Simulation summary

zinc(II) oxide, Al_Zn–Li_Zn complex, defect charge 0, Cs point symmetry by DFT (r2SCAN) → mean distance from Al to 4 O neighbours (for the defect's Al) 1.790 Å, mean distance from Li to 3 O neighbours (for the defect's Li) 1.951 Å, net spin moment 0 μB